DFT results

formula & space group & system & functional & remark & result & measured \\
\hline
ordered LaNi$_2$Si$_{0.5}$Ge$_{1.5}$ & Amm2, No. 38 & - & PET-OMat-S (machine-learned potential) & - & formation energy -0.7 eV/atom & - \\
Sr$_3$Sc$_2$S$_6$ & I4/mmm, No. 139 & - & PBEsol & - & mean electron effective mass 0.95 m_e & - \\
Co3NiSi8 & Pmmm & neutral Si vacancy (next to 3 Co, 1 Ni and 6 Si), 24-atom cell & revPBE & - & density of states within about 0.4 eV of the Fermi level 0.345 states/eV per atom & - \\
antifluorite Mg$_2$Pb & - & (111) surface, 4.0 Å film & PBE & doubtful & density of states within about 0.2 eV of the Fermi level 0.194 states/eV per atom & - \\
Bi2Te3-type In2Te3 & R-3m & - & PBE+D3(BJ) & - & lattice constant a 4.284 Å; lattice constant c 28.29 Å; density 6.783 g/cm³; mean distance to the nearest neighbour 2.950 Å; mean spacing of the layers 9.431 Å & a = 4.27, c = 29.65 Å (tetradymite type, high-pressure phase); In2Te3 (cubic, F-43m): density = 5.75 g/cm³ (298 K) \\
Ti3MoSi2C6 & C2 & neutral C vacancy (site 1 of 3), 36-atom cell & r2SCAN & - & mean outward shift of the defect site's first shell of neighbours -0.076 Å; largest shift of a host atom 0.149 Å & - \\
MoSe$_2$ & - & isolated sheet & WC & - & electron affinity 4.0 eV & - \\
Ti$_2$Mo$_3$ & - & (100)-oriented film, about 13 Å thick ({211} on the underlying cubic axes), with Nb for the outermost Ti & RPBE & - & work function 3.5 eV & - \\
Hf$_5$NbC$_6$ & C2/m, No. 12 & (010) surface, 14.7 Å film & PW91 & - & density of states within about 0.2 eV of the Fermi level 0.292 states/eV per atom & - \\
ZnGeN$_2$ & R3m, No. 160 & point defect N$_{\mathrm{i}}^{0}$, 28-atom cell & mBJ & - & net spin moment of the cell 0.999 μB; largest spin moment on one atom 0.227 μB & - \\
TiS & P6$_3$/mmc, No. 194 & (10$\bar{1}$0) surface, 5.6 Å film & PBEsol & - & density of states within about 0.2 eV of the Fermi level 0.627 states/eV per atom & - \\
ordered Ta$_{0.5}$Nb$_{0.5}$S$_{0.5}$Se$_{1.5}$ & P3m1, No. 156 & point defect V$_{\mathrm{S}}^{0}$, 24-atom cell, from the pure elements & PET-OMat-S (machine-learned potential) & doubtful: it includes the strain energy of another functional's geometry & formation energy 2.7 eV & - \\
ordered Ge$_{0.4}$Si$_{0.6}$ & P$\bar{1}$, No. 2 & point defect Cu$_{\mathrm{i}}^{0}$, 30-atom cell & PBEsol & - & largest shift of a host atom 0.066 Å & - \\
Co$_3$Ge$_2$Se$_2$ & R$\bar{3}$m, No. 166 & - & r2SCAN & - & density of states within about 0.4 eV of the Fermi level 0.567 states/eV per atom & - \\
beta-Si$_3$N$_4$ & - & (0001) surface, 5.8 Å film & PBE+D3(BJ) & doubtful: it includes the strain energy of another functional's geometry & surface energy 2.9 J/m2 & Si3N4 (phase not stated): mean surface energy = 1.8 J/m² (powder, clean, not oxidised) \\
ScInF6(10-10) slab & R-3 & 8.1 Å thick film & PBE & doubtful: it includes the strain energy of another functional's geometry & surface energy 0.9 J/m2 & - \\